Simulation summary

## 4H-SiC (space group P63mc), S on C's site next to vanadium (V, which isn't a vacancy) on Si's site, 4H polytype, charge +2, spin 1/2, on the quasi-cubic site of C and the quasi-cubic site of Si, about Cs symmetry, nucleus: V with 4 C at 1.88 to 2.33 Å, 1 S at 2.38 Å and 1 Si at 2.61 Å, part of the defect and with the most spin
r2SCAN on HSE06 geometries results
remark: transition-metal guests' couplings missed their lab check; the orbital term is left out, and may be large
isotropic ⁵¹V hyperfine coupling a: -61.6 MHz
axial ⁵¹V hyperfine coupling b (A∥ = a + 2b): -78.0 MHz